First-principles data

HSE06 on r2SCAN geometries run on amorphous In-Ga mixed oxide with a molar In-to-Ga ratio of 3:1, In atom (neighbours O at 2.17, 2.24, 2.24, 2.24 and 2.31 Å; nearest metal Ga at 2.96 Å; 1.95 Å from the defect) with the most spin in its sphere at an O vacancy with one H 3.2 Å away (charge 0; as H on metal; the missing O was bonded to 4 In; the metals nearest to the vacant site are In at 1.9 Å, In at 2.0 Å, In at 2.4 Å, In at 3.8 Å and In at 3.8 Å) (remark: not checked against measurements; a learned potential made the glass; it may ionize in a larger cell; this method's Ga and In couplings were 30 to 70% too small in two measured radicals; the isotropic part lacks core polarization; this form is never the stable one in HSE06) finished: isotropic ¹¹⁵In hyperfine coupling = 4467 MHz, principal ¹¹⁵In hyperfine value (smallest in size) = 4397 MHz, principal ¹¹⁵In hyperfine value (middle in size) = 4399 MHz, principal ¹¹⁵In hyperfine value (largest in size) = 4604 MHz